Computed values

Sr3LaTa3Nb6Te3O36 [P-3m1]
functional: r2SCAN
compression modulus: 95 GPa